DFT results

- SiO2 on Si(111), Si atom (bonded to 1 H at 1.47 Å and 3 O at 1.63 to 1.65 Å; 1.6 Å from the defect's centre; 2.6 Å into the amorphous SiO2 from the interface) at an O dangling bond (backed by one Si) (charge 0; spin moment 1 μB; 4.2 Å into the amorphous SiO2 from the interface) in a stack: r2SCAN ΔSCF on HSE06 geometries (remark: atoms' shifts narrowly missed their lab check; one small model of the interface; the mean of any spin-split line; atoms move off their sites; the defect has rebonded away from its first site; the frozen core made Si's shifts 12% too large in test molecules) core-level Si 2p binding-energy shift (relative to the same atom without the defect) 1.42 eV
- SiO2 on 4H-SiC(11-20), Si atom (bonded to 3 C at 1.90 to 1.96 Å and 1 Si at 2.52 Å; 2.2 Å from the defect's centre; 0.6 Å into the 4H-SiC from the interface) at an O vacancy with added H (charge -1; 0.8 Å into the amorphous SiO2 from the interface) in a stack: PBEsol ΔSCF on HSE06 geometries (remark: atoms' shifts narrowly missed their lab check; one small model of the interface; its carriers may lie in a trap of the stack's own; the passivant doesn't stay bonded at the defect; the frozen core made Si's shifts 12% too large in test molecules) core-level Si 2p binding-energy shift (relative to the mean line inside the 4H-SiC without the defect) -0.51 eV, initial-state part of the Si 2p shift (relative to the mean line inside the 4H-SiC without the defect) -0.44 eV, final-state (screening) part of the Si 2p shift (relative to the mean line inside the 4H-SiC without the defect) -0.07 eV